Computed values

At the rev-vdW-DF2 level, LiMgPdSn [F-43m] shows a density of states within about 0.4 eV of the Fermi level of 0.273 states/eV per atom.
At the SevenNet-l3i5 (machine-learned potential) level, a Cd_Al center in cubic AlHfLiPt [F4̄3m] (site fraction 1/8) shows a substitution energy of 0.8 eV.
According to r2SCAN+D3(BJ)-ATM, Ti substituting for Zr in Zr3Au2Al [Fd-3m] (1 in 12) has a substitution energy of 0.4 eV.
At the PBEsol level, Ca substituting for Bi in GeBi2Te4 [R-3m] (1 in 8) (remark: doubtful: it includes the strain energy of another functional's geometry) shows a substitution energy of -2.0 eV.
At the r2SCAN+SOC level, a neutral Pt_Al center (next to 4 Pt and 3 Ru) in monoclinic Al₄NiPt₄Ru₃ [Cm] (supercell of 36 atoms) shows a density of states within about 0.4 eV of the Fermi level of 0.673 states/eV per atom.
At the PET-OMAD-S (machine-learned potential) level, tetragonal Ca₂Cu₄Ga₃Si [P4̄m2] shows a bulk modulus of 78 GPa.
According to MACE-MPA-0 (machine-learned potential), cubic FeGaMn₂ has a shear modulus (Hill average) of 58.16 GPa, a Young's modulus (Hill average) of 154.2 GPa, an elastic constant C11 of 169.2 GPa, an elastic constant C12 of 136.2 GPa, an elastic constant C44 of 125.4 GPa and a Poisson's ratio (Hill average) of 0.325.
At the AM05 level, the (100) surface plane of tetragonal CuTa [P4/nmm] (slab thickness = 11.1 Å) shows a density of states within about 0.2 eV of the Fermi level of 0.760 states/eV per atom.
According to HSE06, the (112̄0) surface plane of rhombohedral MgPd₄ScSn₂ [R3̄m] (slab thickness = 6.8 Å) has a calculated band gap of 0.0 eV.
At the r2SCAN+D3(BJ)-ATM level, the (101) surface plane of tetragonal Br₂Cl₄K₂Ru [I4/mmm] (slab thickness = 11.4 Å) shows an ionization energy of 5.8 eV.
According to r2SCAN, monoclinic Ag₃PS₂Te₂ [Pc] (remark: doubtful: the cell and its end members may not have kept one structure) has an energy of mixing from Ag3PS4 and Ag3PTe4 in the Pmn21 structure of 18.73 meV/atom.
According to rev-vdW-DF2, the (110) surface plane of tetragonal Ca₄Mg [I4/m] (slab thickness = 6.8 Å) has a density of states within about 0.2 eV of the Fermi level of 1.340 states/eV per atom.
At the PBEsol level, a Sc_Ti center (next to 12 Co, 2 Ta and 2 Ti) in orthorhombic Co₈MoTaTi₂ [Pmm2] (site fraction 1/4) shows a density of states within about 0.4 eV of the Fermi level of 1.458 states/eV per atom, a spin polarisation near the Fermi level of -10.13 % and a largest spin moment on one atom of 0.416 μB.
According to r2SCAN+D3(BJ), monoclinic ordered CdI₁.₅Br₀.₅ [Pm] (remark: doubtful) has a mean electron mass of 0.52 m_e.
At the r2SCAN level, the (110) surface plane of tetragonal AgNiPt₂ [P4/mmm] (slab thickness = 5.8 Å) shows a density of states within about 0.2 eV of the Fermi level of 0.990 states/eV per atom, a spin polarisation near the Fermi level of -48.08 % and a largest spin moment on one atom of 1.180 μB.
According to HSE06, a neutral V_O center in tetragonal CoK₅O₂Se [P4/mmm] (supercell of 36 atoms) has a net spin moment of the cell of 8 μB and a largest spin moment on one atom of 2.331 μB.